Calculated properties

In2AlGaNAs3 (space group Aem2) by PBEsol → density of states within about 0.4 eV of the Fermi energy 0.067 states/eV per atom, mixing enthalpy with respect to Pmm2 In2Al2NAs3 and Pmm2 In2Ga2NAs3 1.498 meV atom⁻¹
Cr2B (space group I4/mcm), Br substituting for B, 1 in 8 by SG4 → density of states within about 0.4 eV of the Fermi energy 0.893 states/eV per atom
MgYSc4Se8 (space group R3m), substitutional S impurity at the Se site (next to 1 Mg and 3 Sc), 1 in 16 by r²SCAN+SOC → density of states within about 0.4 eV of the Fermi energy 0.528 states/eV per atom
Ba4TaRu3O12 (space group R-3m), neutral Ba-site vacancy (site 1 of 2), 40-atom cell by PBEsol → density of states within about 0.4 eV of the Fermi energy 0.454 states/eV per atom, DOS spin polarization near EF -12.22 %, total spin magnetic moment of the cell 4.855 μ_B, maximum local spin moment 0.741 μ_B